{"formula": "CuLa3", "sg": "P4/mmm", "case": "(110) facet, thickness t = 5.1 Å", "xc": "HSE06", "calculated band gap [eV]": 0.00}
{"formula": "AgIn4", "sg": "I4/m", "case": "(110) facet, thickness t = 14.6 Å", "xc": "optB88-vdW", "remark": "doubtful: it includes the strain energy of another functional's geometry", "surface energy [J/m2]": 0.48}